Calculated properties

Formula, Case, Method, Remark, ΔE relative to AbbA BaaB stacking [meV per unit cell], Interlayer gap Δz between the interfacial atomic planes [Å]
bilayer of GaSe-type Ga2SeTe (Se-Ga-Ga-Te from the bottom) on GaSe-type Ga2SeTe (Te-Ga-Ga-Se from the bottom) in AbbA AccA stacking, "stacking sequence read from the bottom up, capital letters denote anions", rev-vdW-DF2, not checked against measurements; sensitive to the choice of valence shells, 74.97, 3.894